DFT results

1. GdPrIr₂Si₂ [P2₁/c]: PBE+U E_f -0.94 eV/atom